DFT results

| Compound | Space group | System | Method | Remark | Result |
|---|---|---|---|---|---|
| Al3NiPt2Hf3 | P-62m | - | r2SCAN meta-GGA | - | density of states within about 0.4 eV of the Fermi level 0.323 states/eV per atom; shear modulus (Hill average) 85.74 GPa; Young's modulus (Hill average) 220.2 GPa; elastic constant C11 278.7 GPa; elastic constant C12 101.9 GPa; elastic constant C13 135.5 GPa |
| W2MoTaB2 | Cmmm | - | HSE12s+SOC | - | theoretical band gap 0.00 eV |
| Ti4Cu2O | Fd-3m | - | r2SCAN meta-GGA | - | density of states within about 0.4 eV of the Fermi level 0.625 states/eV per atom; spin polarisation near the Fermi level -21.10 %; largest spin moment on one atom 0.420 μB |
| Ba3Au | - | (11-20) film, about 14 Å thick, with Pd for the outermost Au | BEEF-vdW | - | density of states within about 0.2 eV of the Fermi level 1.242 states/eV per atom |
| VSe2 | P-6m2 | sheet, 3 layers | rVV10 | - | cleavage energy 0.46 J/m² |
| SiGe | P-6m2 | neutral Ge monovacancy (VGe) (site 1 of 3), 36-atom cell, Ge-rich | PET-OMat-S (machine-learned potential) | - | formation energy 3.31 eV |
| GaAuBa4 | P4/mmm | - | HISS | - | density of states within about 0.4 eV of the Fermi level 0.854 states/eV per atom |
| Sn2TaS2Se4 | P3m1 | neutral Se monovacancy (VSe) (site 2 of 4), 36-atom cell | rVV10 | - | density of states within about 0.4 eV of the Fermi level 0.334 states/eV per atom |
| Al2Ag3Sr | Cmcm | neutral Ag monovacancy (VAg) (8-fold site), 24-atom cell, from the pure elements | SCAN+rVV10 | doubtful: it includes the strain energy of another functional's geometry | formation energy 1.17 eV |
| TiHfSc14 | Amm2 | - | BEEF-vdW | - | density of states within about 0.4 eV of the Fermi level 1.646 states/eV per atom |
| Cs2AcYTe4 | Imm2 | - | MS0 | doubtful: it includes the strain energy of another functional's geometry | formation energy -1.56 eV per atom |
| FeBiLa2O6 | R3 | neutral Bi-on-La antisite defect (BiLa) (site 2 of 2), 30-atom cell | r2SCAN meta-GGA | - | net spin moment of the cell 15 μB; largest spin moment on one atom 4.071 μB |
| Al2Fe8Si (1 0 0) surface | C2/m | 15.0 Å film | DFT (PBEsol) | - | density of states within about 0.2 eV of the Fermi level 1.059 states/eV per atom; spin polarisation near the Fermi level 1.12 %; largest spin moment on one atom 2.567 μB |
| Sn2PbCaTe3S | C2/m | - | r2SCAN meta-GGA | doubtful: the cell and its end members may not have kept one structure | energy of mixing from CaPbSn2Te4 and CaPbSn2S4 in the Imma structure 63.30 meV/atom |
| TiHfN2 (11-20) surface | P63/mmc | 4.6 Å film | PET-OMAD-S (machine-learned potential) | - | surface energy 2.68 J/m² |
| CaHSBr | P63mc | - | HSE06 hybrid DFT | - | formation energy -1.49 eV per atom |
| WTi3 | Cmcm | neutral W-on-Ti antisite defect (WTi) (14-fold site), 32-atom cell | r2SCAN meta-GGA | doubtful: a label or description may not fit the structure that was computed | mean outward shift of the defect site's first shell of neighbours -0.027 Å |
| CuRbO | I4/mmm | Cd atom occupying a Cu lattice site (CdCu), 1 in 12 | DFT-LDA | doubtful: it includes the strain energy of another functional's geometry | substitution energy 1.23 eV |
| GaOsNbMg (1 1 0) surface | F-43m | 11.0 Å film | r2SCAN meta-GGA | - | work function 4.20 eV |
| Cd3BeS4 (1 0 0) surface | I-42m | 11.2 Å film | PET-OMAD-S (machine-learned potential) | - | surface energy 1.08 J/m² |
| Mg4Pd2GaAl | P-6m2 | Pt substituting for Pd (next to 3 Al and 8 Mg), 1 in 8 | HSE06 hybrid DFT | - | substitution energy -0.85 eV |
| W6LuLa3O24 | P1 | - | r2SCAN meta-GGA | - | electron effective mass 2.33 electron masses |
| Nb2Pb3O8 | R-3m | - | HSE06 hybrid DFT | - | density 7.323 g/cm³; mean distance to the nearest neighbour 1.983 Å; lattice constant a 6.058 Å; lattice constant c 20.02 Å; mean distance from Pb to its 4 nearest neighbours 2.524 Å |
| rutile-type PdF2 (0 0 1) surface | P42/mnm | 3.5 Å film | DFT (PBEsol) | - | density of states within about 0.2 eV of the Fermi level 0.518 states/eV per atom |
| FeCrSr4O6 | C2/m | - | r2SCAN meta-GGA | not the ground state | density 5.215 g/cm³; mean distance to the nearest neighbour 2.129 Å; lattice constant a 5.293 Å; lattice constant b 12.67 Å; lattice constant c 5.288 Å; β of the conventional cell 95.33 ° |
| AlFeLa2O6 | I4/m | - | DFT (PBEsol) | not the ground state | largest spin moment on one atom 3.872 μB |
| Cu3Au-type Ir3V | - | Sn atom occupying a vanadium lattice site (Sn_V), 1 in 8 | HSEsol | - | density of states within about 0.4 eV of the Fermi level 0.344 states/eV per atom |
| PtRh2MgB | P4/mmm | C atom occupying a B lattice site (CB), 1 in 8 | DFT (PBEsol) | - | density of states within about 0.4 eV of the Fermi level 0.596 states/eV per atom |
| MgBaAsF | P4/nmm | Ge atom occupying an As lattice site (GeAs), 1 in 8 | HSE06 hybrid DFT | doubtful | net spin moment of the cell 1 μB; largest spin moment on one atom 0.256 μB |
| Ta2AuAl | P4/mmm | (110) surface, 8.1 Å film | HSE06 hybrid DFT | doubtful: it includes the strain energy of another functional's geometry | surface energy 2.17 J/m² |
| AlGdF6 | Fm-3m | - | r2SCAN meta-GGA | - | volume 16.3 Å³ per atom |
| Bi2Sn4P (10-11) surface | R-3m | 7.4 Å film | r2SCAN meta-GGA | - | surface energy 0.34 J/m² |